Computed values

Ni₂Pt in Cm was studied in r2SCAN, where its magnetization M equals 0.66 Bohr magnetons per atom.
Within r2SCAN, Mn₃RhP₂ in Pmc2₁ is found to have a magnetization M of 0.72 Bohr magnetons per atom.
Within r2SCAN, Na2BiPuO6 in R3 is found to have a magnetization M of 0.00 Bohr magnetons per atom.
Cs₂NaMnO₄ in P2₁/m was studied in r2SCAN+U, where its magnetization M equals 0.25 Bohr magnetons per atom.
CuNbO3F in P-1 was studied in r2SCAN, where its magnetization M equals 0.00 Bohr magnetons per atom.
Ni2Pd5Cu in I4/mmm was studied in r2SCAN, where its magnetization M equals 0.00 Bohr magnetons per atom.
Within r2SCAN, V₁₂GaGe₃ in Pmmm is found to have a magnetization M of 0.21 Bohr magnetons per atom.
Co3(PO4)2·H2O in P21/c was studied in r2SCAN+U, where its magnetization M equals 0.00 Bohr magnetons per atom.